Computed values

1. PdFeCl4 [I-4], spins up-down-up-down: GGA-PBEsol (remark: doubtful) energy relative to the FM-initialized state 57.35 meV per Fe atom
2. LaNi2N4 [I41/a]: GGA-PBEsol frequency of the lowest Γ-point optical mode (negative values denote imaginary frequencies) -89.04 1/cm
3. rhombohedral ordered Si2.5Ge1.5C [R3m, No. 160]: r²SCAN average volume per atom 17 Å3/atom
4. tetragonal Sr2Pt4AgSb3 [P-4m2, No. 115], -3% uniaxial strain along [001]: r²SCAN unit-cell edge length a 4.724 angstrom, c 10.18 angstrom, density ρ 10.45 g/cm3, mean distance to the closest neighbouring atom 2.789 angstrom, shortest center-to-vertex distance in the Pt coordination polyhedron 2.563 angstrom, maximum first-shell bond length around platinum 2.681 angstrom
5. orthorhombic LaIn2 [Cmmm, No. 65], on the lattice of CeIn2: r2SCAN+SOC density of states within about 0.4 eV of the Fermi energy 0.581 states/eV per atom
6. rhombohedral TlGaSeTe [R3m, No. 160]: rVV10 unit-cell edge length a 4.201 angstrom, c 50.01 angstrom, density ρ 6.266 g/cm3, mean distance to the closest neighbouring atom 2.719 angstrom
7. monoclinic Ag2CO3, +1.5% uniaxial strain along [100], other dimensions held: GGA-PBEsol electron effective mass m* 0.78 m0
8. trigonal Fe3Co2Mn [P-3m1, No. 164]: MACE-MPA-0 (machine-learned potential) average volume per atom 12 Å3/atom
9. tetragonal Be12Ta [I4/mmm, No. 139]: r²SCAN heat of formation -0.2 eV atom⁻¹
10. R-Nb2O5, -0.75% biaxial strain in the (100) plane: DD-r2SCANH theoretical E_g 4.6 eV; vs experiment: unstrained Nb2O5 (phase not stated): band gap = 3.4 eV (approximate)
11. rhombohedral MnPt2Zn [R-3m, No. 166]: GGA-PBEsol density of states within about 0.4 eV of the Fermi energy 0.497 states/eV per atom, largest local magnetic moment (spin contribution) 3.698 μB
12. orthorhombic BeHgMgS3 [Imm2, No. 44]: r²SCAN electron effective mass m* 0.24 m0
13. hexagonal CaPt3Si2 [P6/mmm, No. 191]: r²SCAN density of states within about 0.2 eV of the Fermi energy 0.468 states/eV per atom, Hill-averaged shear modulus G_H 58.56 GPa, VRH-averaged elastic modulus E 157.0 GPa, C12 113.5 GPa, C13 133.9 GPa, C44 62.77 GPa
14. tetragonal Sn3SeTe2 [I4/mmm, No. 139], +1% uniaxial strain along [001]: r²SCAN average volume per atom 31 Å3/atom
15. FeNi8Cu2 [C2/m]: EAM (force field) (remark: without LO-TO splitting) highest-frequency Γ mode without LO–TO splitting 298 1/cm
16. tetragonal ordered K0.25Rb0.75LiTe [I4mm, No. 107], -1.5% biaxial strain in the (001) plane: N12 (remark: doubtful) harmonic mean of the directional hole effective masses 0.787 m0